rev-vdW-DF2 gives Sc(cyclo[CCHCHCHCH])CpCl adsorbed on Sc/Si-terminated ScSi(010) (axes c < a < b) a longest C-C bond length within the adsorbate of 1.43 Å and a Sc-Cl bond length within the adsorbate of 2.60 Å.
PW6B95-D3(BJ)//ωB97X-D3(BJ) predicts that the silylation channel of the gas-phase Co(CH2CHCH2)(CO)3 + SiHCl3 reaction leading to Co(SiCl3)(CO)3 + CH3CHCH2 (remark: not checked against measurements; an atom bridges the metal and another atom in the product) has a reaction enthalpy at 298 K of 10.5 kJ/mol.
DFT-PBEsol predicts that anatase TiO2:Zn,H (1 Zn replacing Ti, 2 interstitial H, 16-formula-unit cell) (lowest arrangement found, stress-free, space group P1, the ideal anatase cell's axes a ≤ b) (remark: the same calculation in r2SCAN+rVV10 missed its lab check) has a soft-mode frequency along a of 235 cm-1, a soft-mode frequency along b of 235 cm-1, a soft-mode frequency along c of 319 cm-1, a soft-mode share of the ionic permittivity along a of 0.12, a soft-mode share of the ionic permittivity along b of 0.23 and a soft-mode share of the ionic permittivity along c of 0.13.
DFT-HSE06 gives Au_{Hf} in HZO (HfZrO4) (space group Pc, No. 7) (net spin 0 μB at charge -1 and 1 μB at charge -2) (remark: the host also self-traps holes; such energies were too low in their lab check) a vertical emission energy if radiative (hole capture at charge -2) of 1.72 eV and a vertical photoionization energy (hole release from charge -1) of 4.31 eV.
r2SCAN-D4//ωB97X-D3(BJ) gives the gas-phase dissociative electron attachment e⁻ + Co(MeCp)(C4H6) → Co(C4H6)⁻ + MeCp (ligand: butadiene) (remark: not checked against measurements; the double hybrid and the other functionals disagree; a ground state's spin is unsure) a thermochemical threshold energy at 0 K of 3.72 eV.
rev-vdW-DF2//r2SCAN+rVV10 gives the reaction In* + NMe3(g) → In(NMe3)* at a top In atom (originally bonded to 3 O and 3 F) on fluorinated bixbyite In2O3(111), with 3.4 F per nm² (1.78 nm² cell) (remark: not checked against measurements; a state may be metastable) a reaction energy of the ligand's uptake of -0.64 eV.
a mean-field microkinetic model on optB88-vdW//rev-vdW-DF2 (worse than guessing on published processes) gives thermal (non-plasma) ALD of Mo2N on the Mo/N-terminated β-Mo2N(001) surface, Mo(CO)6 first, then (CH3)3CNH2 (doses: 10 Pa for 2 s then 100 Pa for 10 s, with 5 s purges) (remark: this model missed its lab check; the model lacks some of a nitride's states, so a lack of growth may be false; growth from the precursor alone may be false; the model has no sink for the precursor's carbon, so any that stays limits growth; no growth of Mo2N, with solid C favoured; that may be false, as this functional puts deposition too far uphill) a net Mo growth per cycle (100 °C) of 0.00 atoms/nm² and a net N growth per cycle (100 °C) of 0.00 atoms/nm².
r2SCAN+rVV10 gives one H2 molecule in non-crystalline MgAl2O4 (remark: not checked against measurements; a learned potential made the glass) a solution energy at the lowest site (from the free gas, negative if bound, median over 5 cells) of 0.12 eV and a solution energy at the lowest site with zero-point energy (from the free gas, negative if bound, median over 5 cells) of 0.26 eV.
r2SCAN+rVV10 predicts that the removal of one surface atom as Mo(g) on Mo(100) slab, initially bare, with Br surface coverage of 1.3 atoms per square nanometre (0.79 nm² cell) (remark: not checked against measurements; a rebuilt layer, which a real surface needn't reach; an upper bound; r2SCAN+rVV10's magnetism here may be an artefact) has a removal energy (at the easiest site found, with any ligands taken from the surface) of 6.43 eV.
DD-PBE0 on HSE06 geometries predicts that Se_{Si}–B_{Si} in silicon (Si) (charge 0, spin 1/2, about Cs symmetry, nucleus: Si with 4 Si at 2.36 to 2.37 Å, 8.09 Å from the atom with the most spin) (remark: probably depends on the cell's size) has a net spin on the atom (in its Voronoi cell) of 0.005 electrons.
LC-ωPBE-D3(BJ)/SMD//B3LYP-D4 predicts that the aq. reaction yielding SiH3(NH2) + Si(SiH3)3(OP(O)(OH)2) from H3PO4 + Si(SiH3)3(NHSiH3) (undissociated molecules at 1 mol/L in pure water, no explicit solvent) (remark: checked against only a few measurements) has a Gibbs energy of reaction at 25 °C of -23.9 kJ/mol.
r2SCAN with semicore states predicts that an O atom (bonded to 2 Ga and 1 Zn at 1.82 to 1.93 Å) in amorphous In-Ga-Zn-O (In:Ga:Zn = 1:4:1) (defect-free, quenched sample 6) (remark: such values missed their lab check; a learned potential made the glass) has a quadrupole coupling C_Q of ¹⁷O of 5.98 MHz.
r2SCAN+rVV10 predicts that the etch step (*Ge)(*GeH)2Ge• + CH3Cl(g) → (*Ge)(*GeH)2GeCl + CH3(g) (the dangling bond taking Cl from CH3Cl) on H-covered Ge(110) with one adatom bound to each topmost Ge (1.36 nm² cell) has a zero-point correction to the activation barrier (from the adsorbed state) of -0.08 eV, a zero-point correction to the transition-state energy (relative to the separated reactants) of -0.07 eV, a zero-point correction to the adsorption energy before reaction of 0.01 eV and a zero-point correction to the reaction energy (from the separated reactants to the separated products) of -0.18 eV.
HSE06-D3(BJ)//r2SCAN+rVV10 predicts that the reaction GaCl3(g) + NH2* → NH(GaCl2)* + HCl(g) (exchange with a surface group; the two bonds swap partners) at a surface In atom on otherwise clean InN(10-10) (a neighbouring N bears H, 1.61 nm² cell) (remark: not checked against measurements; a lower path may exist; no saddle was found; the surface rearranged as it relaxed) has an activation barrier (from the adsorbed state) of 3.98 eV.
RPBE predicts that Sb_4 cluster on the clean TiC(100) surface (lowest form found, unreacted with the surface) (remark: the same calculation in r2SCAN+rVV10 missed its lab check) has a binding energy per atom against isolated adatoms (positive if bound) of 0.54 eV, an energy to detach one atom as an isolated adatom of 0.69 eV, a binding energy per atom against free atoms (positive if bound) of 2.56 eV and an energy to split into adsorbed clusters of 2 and 2 atoms of 0.12 eV.
DFT-PBEsol predicts that the band of the Si-O stretch of OH bonded to Si (the higher in wavenumber of 2 such; one mode per cell) at the reacting site before the step Zn-O-H* + Hf(NMe2)4 → Zn-O-Hf(NMe2)3* + HNMe2 (earlier: ZnMe2 binds at O-H and loses Me as CH4, then H2O replaces the grafted group's Me with OH, releasing CH4) on (101)-oriented alpha-cristobalite SiO2 with 4.9 Q3 Si-OH surface sites per nm² (1.6 nm² cell) (remark: not checked against measurements) has an infrared intensity (per cell, field normal to the surface) of 48 km/mol.
transition-state theory on PBEsol with r2SCAN+rVV10's prefactor predicts that one Co atom adsorbed on two Cu monolayers grown pseudomorphically on Ir(111) (remark: not checked against measurements; the added element's arrangement is assumed) has a rate per path of hopping in the easiest direction (25 °C) of 1.5e+10 s⁻¹, a rate per path of hopping in the easiest direction (100 °C) of 4.6e+10 s⁻¹ and a rate per path of hopping in the easiest direction (250 °C) of 1.7e+11 s⁻¹.
r2SCAN molecular dynamics gives the recoil ejection of In from the surface of clean InP(110) surface (kick 25° from the outward normal at a random open azimuth to the In atom, which has 3 In-P bonds to the surface and lies 0.64 Å below the highest atom, 1.47 nm² cell at 0 K, one trajectory after a recoil of 6.631 eV) a greatest force pulling the In back of 2.35 eV/Å, a rise of the In at the greatest force of 1.05 Å, an angle of its flight from the normal (as the In comes clear) of 41 degrees, a kinetic energy of its lateral motion (as the In comes clear) of 0.40 eV, a kinetic energy of the slab (as the In comes clear) of 0.66 eV and a largest displacement in the slab (as the In comes clear) of 1.45 Å.
r2SCAN ΔSCF on r2SCAN+rVV10 geometries predicts that an O atom (in C6H17HfN2O; bonded to H and Hf; donating an H bond to O) of the adsorbed product of the step O-Hf(NEtMe)3* + H2O → O-Hf(NEtMe)2(OH)* + HNEtMe (earlier: Hf(NEtMe)4 binds at O-H and loses NEtMe as HNEtMe) on am-HfO2 with a surface OH concentration of 6.7 per nm² (coverage 0.84 per nm²) (remark: its lab check passed, but had no case like this; one small patch, and a learned potential made the glass; the product may have lower forms) has a core-level O 1s binding energy (from the vacuum level of the adsorbate-free surface, calibrated to one measured line) of 535.22 eV, a core-level O 1s binding-energy shift (relative to the substrate's own line) of 0.87 eV, an initial-state part of the O 1s shift (relative to the substrate's own line) of -0.08 eV and a final-state (screening) part of the O 1s shift (relative to the substrate's own line) of 0.95 eV.
LAK with a full core hole on r2SCAN geometries predicts that an O atom (neighbours Zn at 1.90 Å (which has 3 O), Zn at 2.01 Å (4 O), Zn at 2.02 Å (4 O), Zn at 2.04 Å (4 O); 2.41 Å from the defect) at an O vacancy (charge +2; the missing O was bonded to 4 Zn; nearest metals Zn at 1.9 Å, Zn at 2.1 Å, Zn at 2.4 Å, Zn at 2.9 Å and Zn at 2.9 Å) in amorphous indium zinc oxide with an atomic In:Zn ratio of 1:3 (1 eV broadening, energy scale calibrated to ZnO's measured peak) (remark: not checked against measurements; a learned potential made the glass) has a peak cross-section of the O K-edge absorption (1st of 4 peaks) of 0.99 Mb, a peak cross-section of the O K-edge absorption (2nd of 4 peaks) of 0.49 Mb, a peak cross-section of the O K-edge absorption (3rd of 4 peaks) of 0.51 Mb and a peak cross-section of the O K-edge absorption (4th of 4 peaks) of 0.41 Mb.
ωB97M-V/SMD//B3LYP-D4 gives the aqueous oxidation of the Ge-H bond of Ge(GeH3)3-H (a cluster model of germanium) by H2O2 with F⁻ (3 further explicit waters, etchant at 1 mol/L, its parts already together, one-step oxidation) (remark: this method missed its lab check; the change with temperature is unreliable; B3LYP-D4 and ωB97M-V disagree, so the saddle may be misplaced; probably too high, as this functional overestimates saddles with a long O-O bond; ωB97M-V's barriers for Ge and SiGe are far above those from measured etch rates) a Gibbs energy barrier at 80 °C (largest rise from the reactants or any minimum reached first) of 165.2 kJ/mol and a log10 of the Eyring rate per bond in s⁻¹ (80 °C, 1 mol/L of preassociated etchant) of -11.6.
r2SCAN+rVV10 predicts that Si2Cl6 on clean hexagonal La2O3(0001) (coverage 0.83 per nm², intact) (remark: at best metastable, as a reacted form is lower in r2SCAN+rVV10) has a shortest bond from adsorbate Cl to surface La of 2.95 Å, a shortest bond from adsorbate Si to surface O of 1.66 Å, a largest change in Si-Cl bond length on adsorption of 0.183 Å and a largest change in Si-Si bond length on adsorption of 0.040 Å.
DFT-HSE06 predicts that Ti_{Ga}–C_{O} in β-gallium oxide (charge 0, spin 1/2, on the Ga site with 6 O at a mean 2.00 Å and the O site with 3 Ga at a mean 1.87 Å, about Cs symmetry, nucleus: O with 3 Ga at 1.84 to 1.95 Å, 2.68 Å from the atom with the most spin) (remark: this charge is never the stable one) has a net p spin on the atom (in its PAW sphere) of 0.035 electrons.
G0W0@ωB97X-D3(BJ)//ωB97X-D3(BJ) gives gaseous PH2Et (name: ethylphosphine) a binding energy of occupied level 7 (counted from the highest, with levels of like energy grouped) of 15.9 eV and a binding energy of occupied level 8 (counted from the highest, with levels of like energy grouped) of 19.3 eV.